Simulation summary

crystal, space group, method, remark, result
ordered In0.5Al0.5Ag3, P4/mmm, PET-MAD-S 1.6 (machine-learned potential), -, shear modulus (Hill average) 18.66 GPa; Young's modulus (Hill average) 51.92 GPa; elastic constant C11 108.5 GPa; elastic constant C12 53.64 GPa; elastic constant C13 76.51 GPa; elastic constant C33 86.08 GPa
ordered CsLi2As0.5Sb0.5, Pmm2, PBEsol, -, shear modulus (Hill average) 10.68 GPa; Young's modulus (Hill average) 26.76 GPa; Poisson's ratio (Hill average) 0.253; longitudinal speed of sound in a polycrystal 3.015 km/s; transverse speed of sound in a polycrystal 1.733 km/s
Ti3Mo5, P4mm, PET-MAD-S 1.6 (machine-learned potential), -, shear modulus (Hill average) 45.30 GPa; Young's modulus (Hill average) 123.6 GPa; elastic constant C11 254.3 GPa; elastic constant C12 106.9 GPa; elastic constant C13 112.4 GPa; elastic constant C33 202.7 GPa
ScZn3GaSe6, R3m, PBEsol, -, shear modulus (Hill average) 21.29 GPa; Young's modulus (Hill average) 56.61 GPa; elastic constant C11 92.00 GPa; elastic constant C12 43.83 GPa; elastic constant C13 34.77 GPa; elastic constant C33 89.09 GPa
IrCuAl2, P4/mmm, PET-OMAD-S (machine-learned potential), -, shear modulus (Hill average) 72.04 GPa; Young's modulus (Hill average) 189.3 GPa; Poisson's ratio (Hill average) 0.314; longitudinal speed of sound in a polycrystal 5.206 km/s; transverse speed of sound in a polycrystal 2.713 km/s; elastic Debye temperature 383.0 K
Mg2ScCu3, P4/mmm, MACE-MPA-0 (machine-learned potential), -, shear modulus (Hill average) 34.97 GPa; Young's modulus (Hill average) 89.43 GPa; elastic constant C11 102.7 GPa; elastic constant C12 57.34 GPa; elastic constant C13 52.49 GPa; elastic constant C33 82.06 GPa
La2InCuSi2, P-6m2, MACE-MPA-0 (machine-learned potential), -, shear modulus (Hill average) 40.36 GPa; Young's modulus (Hill average) 100.9 GPa; elastic constant C11 140.5 GPa; elastic constant C12 57.05 GPa; elastic constant C13 40.36 GPa; elastic constant C33 78.99 GPa
Ta3NbW2C3, P3m1, PET-OMat-S (machine-learned potential), -, shear modulus (Hill average) 126.2 GPa; Young's modulus (Hill average) 324.8 GPa; elastic constant C11 451.1 GPa; elastic constant C12 139.1 GPa; elastic constant C13 159.8 GPa; elastic constant C33 469.8 GPa
Sr2Mg3O5, Immm, r2SCAN, -, shear modulus (Hill average) 68.69 GPa; Young's modulus (Hill average) 171.9 GPa; Poisson's ratio (Hill average) 0.251; longitudinal speed of sound in a polycrystal 6.996 km/s; transverse speed of sound in a polycrystal 4.033 km/s
IrWO5, Amm2, MACE-MPA-0 (machine-learned potential), -, shear modulus (Hill average) 54.46 GPa; Young's modulus (Hill average) 146.7 GPa; Poisson's ratio (Hill average) 0.347; longitudinal speed of sound in a polycrystal 5.417 km/s; transverse speed of sound in a polycrystal 2.624 km/s; elastic Debye temperature 367.1 K
Zr3SiO, Cmcm, MACE-MPA-0 (machine-learned potential), -, shear modulus (Hill average) 82.81 GPa; Young's modulus (Hill average) 210.4 GPa; Poisson's ratio (Hill average) 0.270; longitudinal speed of sound in a polycrystal 6.447 km/s; transverse speed of sound in a polycrystal 3.618 km/s; elastic Debye temperature 469.1 K
ZnIn2GeO6, R-3, PBEsol, -, shear modulus (Hill average) 65.53 GPa; Young's modulus (Hill average) 171.1 GPa; elastic constant C11 288.2 GPa; elastic constant C12 144.0 GPa; elastic constant C13 71.74 GPa
VSiSb, P4/nmm, PET-MAD-S 1.6 (machine-learned potential), -, shear modulus (Hill average) 103.2 GPa; Young's modulus (Hill average) 247.8 GPa; elastic constant C11 251.8 GPa; elastic constant C12 106.2 GPa; elastic constant C13 72.17 GPa; elastic constant C33 239.8 GPa
LuMnNO, P4/mmm, PET-OMat-S (machine-learned potential), not the ground state, shear modulus (Hill average) 102.9 GPa; Young's modulus (Hill average) 253.7 GPa; elastic constant C11 287.8 GPa; elastic constant C12 68.85 GPa; elastic constant C13 93.92 GPa; elastic constant C33 347.7 GPa
NbTiN, P4/nmm, SevenNet-l3i5 (machine-learned potential), -, shear modulus (Hill average) 68.34 GPa; Young's modulus (Hill average) 182.3 GPa; elastic constant C11 286.6 GPa; elastic constant C12 192.7 GPa; elastic constant C13 120.8 GPa; elastic constant C33 238.5 GPa
magnesium hexafluorostannate (MgSnF6), Fm-3m, PBEsol, -, shear modulus (Hill average) 37.44 GPa; Young's modulus (Hill average) 96.51 GPa; elastic constant C11 186.4 GPa; elastic constant C12 21.11 GPa; elastic constant C44 20.61 GPa
ordered BaZn0.5Cd0.5Sn, C2/m, MACE-MPA-0 (machine-learned potential), -, shear modulus (Hill average) 19.55 GPa; Young's modulus (Hill average) 48.45 GPa; highest zone-centre vibration of the computed cell 153.7 cm⁻¹; Poisson's ratio (Hill average) 0.239; longitudinal speed of sound in a polycrystal 3.169 km/s; transverse speed of sound in a polycrystal 1.856 km/s
V6PtSi, Pm-3, r2SCAN, -, shear modulus (Hill average) 110.8 GPa; Young's modulus (Hill average) 285.1 GPa; elastic constant C11 394.2 GPa; elastic constant C12 136.9 GPa; elastic constant C44 100.2 GPa; Poisson's ratio (Hill average) 0.287
ordered InAs0.25P0.75, Cm, GFN1-xTB (tight binding), -, shear modulus (Hill average) 22.78 GPa; Young's modulus (Hill average) 61.05 GPa; highest zone-centre vibration of the computed cell 335.1 cm⁻¹; energy of mixing from InP and InAs in the P63mc structure -16.82 meV/atom; Poisson's ratio (Hill average) 0.340; Vickers hardness (empirical estimate) 3.440 GPa
ordered Sc4ZrMg0.5Zn0.5, I4/mmm, MACE-MPA-0 (machine-learned potential), -, shear modulus (Hill average) 30.69 GPa; Young's modulus (Hill average) 76.44 GPa; elastic constant C11 74.54 GPa; elastic constant C12 33.18 GPa; elastic constant C13 41.72 GPa; elastic constant C33 68.05 GPa
ordered Cs0.5Rb0.5GaO2, I-4, MACE-MPA-0 (machine-learned potential), -, shear modulus (Hill average) 24.89 GPa; Young's modulus (Hill average) 65.70 GPa; elastic constant C11 116.8 GPa; elastic constant C12 34.30 GPa; elastic constant C13 49.14 GPa; elastic constant C33 64.54 GPa
ordered Ta0.5Nb0.5Ni2Al3, I4/mmm, PET-OMat-S (machine-learned potential), -, shear modulus (Hill average) 78.24 GPa; Young's modulus (Hill average) 201.3 GPa; elastic constant C11 256.0 GPa; elastic constant C12 86.38 GPa; elastic constant C13 133.4 GPa; elastic constant C33 195.8 GPa
YSc3Al2N6, P2/m, PBEsol, -, shear modulus (Hill average) 148.3 GPa; Young's modulus (Hill average) 359.4 GPa; Poisson's ratio (Hill average) 0.212; longitudinal speed of sound in a polycrystal 9.393 km/s; transverse speed of sound in a polycrystal 5.681 km/s
WRu2Ir, P4/mmm, SevenNet-0 (machine-learned potential), -, shear modulus (Hill average) 88.69 GPa; Young's modulus (Hill average) 243.0 GPa; elastic constant C11 375.4 GPa; elastic constant C12 274.6 GPa; elastic constant C13 279.0 GPa; elastic constant C33 383.8 GPa
Ta2HfC2Si, I4mm, PET-MAD-S 1.6 (machine-learned potential), -, shear modulus (Hill average) 72.63 GPa; Young's modulus (Hill average) 193.1 GPa; elastic constant C11 322.9 GPa; elastic constant C12 156.8 GPa; elastic constant C13 144.0 GPa; elastic constant C33 211.7 GPa
ordered Cd0.5Zn0.5S0.75Te0.25, R3m, LDA, -, shear modulus (Hill average) 19.15 GPa; Young's modulus (Hill average) 52.23 GPa; elastic constant C11 92.65 GPa; elastic constant C12 47.27 GPa; elastic constant C13 43.78 GPa; elastic constant C33 122.0 GPa
ordered Ba2.5Ca0.5GaO, I4/mmm, SevenNet-l3i5 (machine-learned potential), -, shear modulus (Hill average) 15.20 GPa; Young's modulus (Hill average) 39.22 GPa; highest zone-centre vibration of the computed cell 264.6 cm⁻¹; Poisson's ratio (Hill average) 0.290; longitudinal speed of sound in a polycrystal 3.302 km/s; transverse speed of sound in a polycrystal 1.795 km/s
ordered Sc0.6In0.4N, Immm, PET-OMAD-S (machine-learned potential), -, shear modulus (Hill average) 113.6 GPa; Young's modulus (Hill average) 283.9 GPa; Poisson's ratio (Hill average) 0.249; longitudinal speed of sound in a polycrystal 7.433 km/s; transverse speed of sound in a polycrystal 4.294 km/s; elastic Debye temperature 624.9 K
CaCd2ZnS4, R3m, HISS, doubtful: the cell is unstable against strain in DFT, shear modulus (Hill average) 8.85 GPa; Young's modulus (Hill average) 25.30 GPa; elastic constant C11 83.50 GPa; elastic constant C12 46.93 GPa; elastic constant C13 41.19 GPa; elastic constant C33 106.7 GPa
SrAl2P2, P63/mmc, PBEsol, -, shear modulus (Hill average) 44.93 GPa; Young's modulus (Hill average) 110.5 GPa; elastic constant C11 131.9 GPa; elastic constant C12 37.61 GPa; elastic constant C13 35.63 GPa; elastic constant C33 130.3 GPa
ordered Mg1.5Zn0.5SnO4, R-3m, rigid-ion Morse (force field), -, shear modulus (Hill average) 49.22 GPa; Young's modulus (Hill average) 133.2 GPa; elastic constant C11 249.6 GPa; elastic constant C12 113.6 GPa; elastic constant C13 87.98 GPa; elastic constant C33 276.2 GPa
NaHg2AlS4, I-42m, PET-OMat-S+D3(BJ) (machine-learned potential), -, shear modulus (Hill average) 12.56 GPa; Young's modulus (Hill average) 34.64 GPa; elastic constant C11 70.81 GPa; elastic constant C12 49.87 GPa; elastic constant C13 43.78 GPa; elastic constant C33 44.36 GPa